{"formula": "tetragonal KNbO3", "xc": "DFT (LDA)", "remark": "doubtful: the cells may differ in a second way, such as a distortion that only some of them made, so their differences needn't come from the stated change", "electron band mass [m0]": 0.37}
{"formula": "C2H6N10O2", "sg": "#2", "case": "under 4.5 GPa", "xc": "r2SCAN+D3(BJ)", "remark": "doubtful: two programs disagree under rVV10", "electron band mass [m0]": 2.67}
{"formula": "Ga2IBr", "sg": "#12", "xc": "rev-vdW-DF2", "remark": "doubtful", "electron band mass [m0]": 0.11}
{"formula": "CuIn4AlTe8", "sg": "#111", "xc": "DFT-PBEsol", "electron band mass [m0]": 0.28}
{"formula": "Pb5GeO8", "sg": "#2", "case": "ε_biax = -2% in the (001) plane", "xc": "LAK", "remark": "doubtful", "electron band mass [m0]": 1.24}
{"formula": "GaBN2", "sg": "Aem2", "xc": "r2SCAN+rVV10", "electron band mass [m0]": 0.51}
{"formula": "Ag4CuBr5", "sg": "#160", "xc": "DFT (LDA)", "electron band mass [m0]": 0.15}
{"formula": "Cs4RbCuSb2", "sg": "R-3m", "case": "+1% uniaxial strain along [1-100]", "xc": "GLLB-SC", "electron band mass [m0]": 0.26}
{"formula": "N", "sg": "#136", "case": "under 4 GPa", "xc": "r2SCAN+D3(BJ)", "electron band mass [m0]": 0.89}
{"formula": "Li3PSe4", "sg": "Pmn21", "case": "-0.8% biaxial strain in the (010) plane", "xc": "DFT-r2SCAN", "remark": "doubtful", "electron band mass [m0]": 0.69}
{"formula": "LaInAl2O6", "sg": "#155", "xc": "DFT-PBEsol", "electron band mass [m0]": 0.33}
{"formula": "CuMn2InTe4", "sg": "#121", "xc": "MS-PBEl", "electron band mass [m0]": 0.24}